Simulation summary

With harmonic transition-state theory on r²SCAN+rVV10//rev-vdW-DF2, we obtain for the reaction H2O* → OH* + H* on Mo(110) precovered with 2.7 CH2CHCH2 per nm² (1.12 nm² cell) (remark: the same calculation in rev-vdW-DF2 missed its lab check on clean surfaces' barriers; any barrier to entering the layer is left out) a log₁₀ of the reaction probability per gas-surface collision at 300 °C, without blocking by the layer of -0.1.